Calculated properties

Q: What does rev-vdW-DF2 give for solid Ti(C10H18N2P)3 (C10H18N2P has SMILES CC(C)(C)c1n[n-]c(C(C)(C)C)p1) (molecular crystal, sp. gr. P-1, Z_prim = 2, one ordered configuration of the disordered crystal)?
A: The mean Ti-N bond length is 2.043 Å, the shortest intermolecular P-H contact is 2.88 Å, the shortest intermolecular C-H contact is 2.78 Å and the shortest intermolecular H-H contact is 2.26 Å.